At the PBEsol level, a single Pd adatom on Mo(100) shows a minimum adatom–Mo distance at the TS of the lowest-barrier hop of 2.51 Å, a perpendicular height at the transition state for the most favourable hop, referenced to the clean surface's highest atom of 1.84 Å, a Bader charge at the saddle point of the lowest-barrier hop of -0.53 e and an unsigned Hirshfeld spin moment of the adatom in the transition state for the easiest hop of 0.00 μ_B.